DFT results

| Formula | Symmetry | Method | Result |
|---|---|---|---|
| MgAl2SiN4 | Pmn21 | HSE06 hybrid DFT | theoretical bandgap 5.66 eV |
| Magnéli phase V5O9 | P-1 | r2SCAN+U+rVV10 | largest atom-resolved magnetic moment 1.40 μ_B; magnetisation μ_0M 0.58 T; absolute DOS spin polarization at E_F 100 %; E(lowest non-FM order) − E(FM) 11 meV per magnetic atom |